{"compound": "HfZrO4", "space_group": "Pc", "system": "Ti on Hf's site next to Y on Hf's site, polar orthorhombic phase, Hf and Zr in alternate (001) planes, charge -1", "method": "r2SCAN", "QTAIM charge of a single O atom 0.9 Å away from the defect centre [e]": -1.23, "QTAIM charge of a single O atom 2.2 Å away from the defect centre [e]": -1.32, "net Bader charge of one oxygen atom located 2.5 Å from the center of the defect, for the lower-valued of 2 kinds of site there [e]": -1.34, "Bader charge of one O atom 2.5 Å from the defect center (higher value of the 2 types at that distance) [e]": -1.28, "QTAIM charge of a single O atom 2.6 Å away from the defect centre [e]": -1.32, "QTAIM charge of a single O atom 2.8 Å away from the defect centre [e]": -1.31}
{"compound": "monoclinic HfO2", "space_group": "P21/c", "system": "Ca on Hf's site next to F on O's site, charge -1, on the O site with 3 Hf at 2.04 to 2.14 Å", "method": "r2SCAN", "QTAIM charge of a single O atom 3.5 Å away from the defect centre [e]": -1.30, "net Bader charge of one oxygen atom located 3.6 Å from the center of the defect, for the lower-valued of 2 kinds of site there [e]": -1.36, "Bader charge of one O atom 3.6 Å from the defect center (higher value of the 2 types at that distance) [e]": -1.30}
{"compound": "rhombohedral perovskite lanthanum aluminium oxide", "system": "defect pair of a silicon substitutional on aluminum and a lanthanum vacancy defect, charge -2, atom: O with 1 Si at 1.79 Å, 1 Al at 1.96 Å and 3 La at 2.52 to 2.75 Å, 1.8 Å from the defect", "method": "r2SCAN", "QTAIM atomic charge of O in the ground state [e]": -1.56, "change in O Bader charge relative to the perfect crystal [e]": -0.01}
{"compound": "(101) face of alpha-cristobalite SiO2 carrying 4.9 hydroxyls per square nanometre as single silanols", "system": "O atom (in C5H5FeO3; bonded to O and C; one of 2 alike) of the adsorbed product of the step O-Fe(C5H5)* + O3 → O-Fe(C5H5O3)* (earlier: FeCp2 binds at O-H and loses Cp as CpH), adsorption density 0.61 nm⁻²", "method": "r2SCAN on r2SCAN+rVV10 geometries", "remark": "the product may have lower forms; less sure, as electrons probably drifted into a level that the hole pulls down", "Bader charge on O in the core-hole state, including the charge of the hole [e]": -0.29, "Bader electrons gained by the adsorbate upon core-hole creation (overestimates the charge transfer)": 0.12}
{"compound": "bare hexagonal La2O3(0001)", "system": "surface O atom (bonded to H and 3 La; donating an H bond to Br; 0.4 Å above the adsorbate-free surface's top heavy atom) beside reacted HBr (split into Br (on La) and H (on O)), coverage 0.83 per nm²", "method": "r2SCAN on r2SCAN+rVV10 geometries", "remark": "other products may be lower", "Q_Bader of O (ground state) [e]": -1.39}
{"compound": "hafnium(IV) silicate (HfSiO4)", "space_group": "I41/amd", "system": "defect pair of an oxygen vacancy defect and hydrogen in an interstitial position, q = -1", "method": "r2SCAN", "remark": "the vacancy's electrons may be shared out unevenly", "average partial charge from Bader analysis of 2 oxygen atoms 2.8 Å away from the defect center [e]": -1.47, "QTAIM charge of a single O atom 3.0 Å away from the defect centre [e]": -1.49, "QTAIM charge of a single O atom 3.1 Å away from the defect centre [e]": -1.49, "QTAIM charge of a single Si atom 3.1 Å away from the defect centre [e]": 3.19, "QTAIM charge of a single O atom 3.2 Å away from the defect centre [e]": -1.49, "average partial charge from Bader analysis of 2 oxygen atoms 3.3 Å away from the defect center [e]": -1.48}
{"compound": "cubic gallium monoarsenide", "system": "defect pair of a gallium antisite on the arsenic site and an oxygen substitutional on arsenic, charge +1, atom: O with 3 Ga at 1.98 to 2.01 Å, part of the defect", "method": "r2SCAN", "remark": "the ground state's spin is unsure", "QTAIM atomic charge of O in the ground state [e]": -1.17}
{"compound": "Si(100)-(2×1):H,OH with one of each on every dimer and all OH along the same edge of the row", "system": "surface O atom (bonded to H and Si, and to Al of the adsorbate; donating an H bond to O; level with the adsorbate-free surface's top heavy atom) beside intact adsorbed AlMeCl2, adsorption density 0.85 nm⁻²", "method": "r2SCAN on r2SCAN+rVV10 geometries", "remark": "the surface is metastable, as it has a lower form", "Q_Bader of O (ground state) [e]": -1.61, "Bader charge on O in the core-hole state, including the charge of the hole [e]": -0.98}
{"compound": "pristine Ta(110)", "system": "O atom (in C5MoO5; bonded to C; one of 2 alike) of the adsorbed product of the step Mo(CO)6 → Mo(CO)5* + CO*, adsorption density 0.81 nm⁻²", "method": "r2SCAN on r2SCAN+rVV10 geometries", "remark": "the product may have lower forms", "Q_Bader of O (ground state) [e]": -1.13, "full span of initial-state O 1s XPS shifts within the set of like atoms (highest − lowest) [eV]": 0.28}
{"compound": "amorphous Si3N4 bearing 4.3 NH2 groups and 4.3 NH groups per square nanometer", "system": "O atom (in a molecule with no bond to the surface; bonded to H and C; accepting an H bond from N, donating an H bond to N) of intact adsorbed MeOH, adsorption density 0.86 nm⁻²", "method": "r2SCAN on r2SCAN+rVV10 geometries", "remark": "one small patch, and a learned potential made the glass; the surface is metastable, as it has a lower form", "Q_Bader of O (ground state) [e]": -1.23, "Bader charge on O in the core-hole state, including the charge of the hole [e]": -0.97, "Bader electrons gained by the adsorbate upon core-hole creation (overestimates the charge transfer)": 0.14}
{"compound": "4H-SiC(000-1), with one H on each top C atom", "system": "O atom (in HO2; bonded to H and O) of reacted O2 (turned into HO2 (with H from the slab, on C)), coverage 1.02 per nm²", "method": "r2SCAN on r2SCAN+rVV10 geometries", "remark": "other products may be lower; less sure, as electrons probably drifted into a level that the hole pulls down", "Bader charge on O in the core-hole state, including the charge of the hole [e]": -0.52, "Bader electrons gained by the adsorbate upon core-hole creation (overestimates the charge transfer)": 0.58}
{"compound": "Ru(0001), with a quarter layer of O in hcp hollows (2×2)", "system": "O atom (bonded to H and C; donating an H bond to O) of intact adsorbed 2,2,6,6-tetramethyl-3,5-heptanedione (enol), coverage 0.57 per nm²", "method": "r2SCAN on r2SCAN+rVV10 geometries", "Q_Bader of O (ground state) [e]": -1.23, "Bader charge on O in the core-hole state, including the charge of the hole [e]": -0.77, "Bader electrons gained by the adsorbate upon core-hole creation (overestimates the charge transfer)": 0.60}
{"compound": "α-aluminum(III) oxide", "system": "defect pair of a calcium substitutional on aluminum and a zirconium substitutional on aluminum, charge 0, atom: O with 2 Al at 1.84 to 1.86 Å, 1 Zr at 2.08 Å and 1 Ca at 2.36 Å, 2.1 Å from the defect", "method": "r2SCAN", "QTAIM atomic charge of O in the ground state [e]": -1.54, "change in O Bader charge relative to the perfect crystal [e]": 0.13}
{"compound": "pristine Cu(100)", "system": "O atom (bonded to C, and to Cu of the surface) of intact adsorbed HCOOH, adsorption density 0.99 nm⁻²", "method": "r2SCAN on r2SCAN+rVV10 geometries", "Q_Bader of O (ground state) [e]": -1.21, "Bader charge on O in the core-hole state, including the charge of the hole [e]": -0.75, "Bader electrons gained by the adsorbate upon core-hole creation (overestimates the charge transfer)": 0.68}
{"compound": "beta-Ga2O3 (010) (clean surface)", "system": "surface O atom (bonded to 2 Ga, and to Si of the adsorbate; 0.2 Å above the adsorbate-free surface's top heavy atom) beside reacted SiMe3Cl (split into C3H9Si (on O) and Cl (on Ga)), adsorption density 0.73 nm⁻²", "method": "r2SCAN on r2SCAN+rVV10 geometries", "remark": "the surface is metastable, as it has a lower form; other products may be lower", "Q_Bader of O (ground state) [e]": -1.46, "Bader charge on O in the core-hole state, including the charge of the hole [e]": -0.87}
{"compound": "bixbyite yttrium sesquioxide", "system": "defect pair of a calcium substitutional on yttrium and an oxygen vacancy defect, charge +1, on the Y site with 6 O at 2.28 Å, atom: O with 3 Y at 2.24 to 2.29 Å and 1 Ca at 2.33 Å, 2.3 Å from the defect", "method": "r2SCAN", "QTAIM atomic charge of O in the ground state [e]": -1.48, "change in O Bader charge relative to the perfect crystal [e]": -0.01}
{"compound": "clean wurtzite ZnO(10-10)", "system": "surface O atom (bonded to H and 3 Zn; 0.1 Å below the adsorbate-free surface's top heavy atom) beside reacted acetylacetone (enol) (split into C5H7O2 (on Zn) and H (on O)), adsorption density 0.75 nm⁻²", "method": "r2SCAN on r2SCAN+rVV10 geometries", "remark": "other products may be lower", "Q_Bader of O (ground state) [e]": -1.29, "Bader charge on O in the core-hole state, including the charge of the hole [e]": -0.84}
{"compound": "rutile titanium(IV) oxide", "system": "silver substitutional on titanium, charge +1, atom: O with 2 Ti at 1.95 to 2.01 Å and 1 Ag at 2.00 Å, 2.0 Å from the defect", "method": "r2SCAN", "remark": "metastable, as the same atoms form a lower defect", "QTAIM atomic charge of O in the ground state [e]": -0.98, "change in O Bader charge relative to the perfect crystal [e]": 0.19}